{"compound": "MoTa4", "system": "(001) slab, ~8 Å slab cut parallel to the {100} planes of the cubic parent structure", "method": "HSE06", "theoretical energy band gap [eV]": 0.00}
{"compound": "HfS2Te2Zr", "space_group": "Cm", "system": "nanosheet, 2 monolayers", "method": "HSE06+D3(BJ)", "theoretical energy band gap [eV]": 0.39}
{"compound": "AlGaTi", "space_group": "I4_1/amd", "method": "HSE06", "theoretical energy band gap [eV]": 0.00}
{"compound": "ZnIr2Sn2", "space_group": "P-3m1", "system": "(10-10) surface, 11.3 Å film", "method": "r2SCAN", "theoretical energy band gap [eV]": 0.00}
{"compound": "CdI2", "space_group": "P-3m1", "method": "r2SCAN+D3(BJ)", "theoretical energy band gap [eV]": 2.68, "measured": "CdI2 (phase not stated): band gap 3.1 eV (bulk)"}
{"compound": "Ga2SnSrZn", "space_group": "Imm2", "system": "(100)-oriented surface, 8.9 Å thick", "method": "HSE06", "theoretical energy band gap [eV]": 0.00}
{"compound": "SiSn", "space_group": "I2_13", "system": "(110)-oriented surface, H-passivated thin film, t = 10.1 Å", "method": "r2SCAN", "theoretical energy band gap [eV]": 0.35}
{"compound": "CaPdAgSi2", "system": "(100) film, about 10 Å thick, with Cd for the outermost Ag", "method": "r2SCAN", "theoretical energy band gap [eV]": 0.00}
{"compound": "Zn4SnGeSi2As8", "space_group": "P1", "method": "AM05", "theoretical energy band gap [eV]": 0.00}
{"compound": "Si4Sr5", "system": "(010) slab, ≈7 Å thick, Sr → La substitution at the outermost Sr sites", "method": "HSE06", "theoretical energy band gap [eV]": 0.00}
{"compound": "CuScSrTe3", "space_group": "P2_1/m", "system": "(010)-oriented surface, 6.3 Å thick", "method": "HSEsol", "theoretical energy band gap [eV]": 1.23}
{"compound": "Ni5Sn3", "space_group": "Cmmm", "method": "GAM", "theoretical energy band gap [eV]": 0.00}
{"compound": "HNSr", "space_group": "Pnma", "system": "(001)-oriented surface, 11.1 Å thick", "method": "HSEsol", "theoretical energy band gap [eV]": 2.09}
{"compound": "CuGdO2", "space_group": "R-3m", "method": "PBEsol", "theoretical energy band gap [eV]": 2.08}
{"compound": "GeS2", "space_group": "Fdd2", "system": "(010)-oriented surface, 20.7 Å thick", "method": "HSE06", "theoretical energy band gap [eV]": 2.74, "measured": "bulk GeS2 (amorphous): optical gap 3.2 eV (298 K, approximate)"}
{"compound": "GaI4Na3", "space_group": "I4/mmm", "system": "(100)-oriented surface, 9.6 Å thick", "method": "HSE06", "theoretical energy band gap [eV]": 3.15}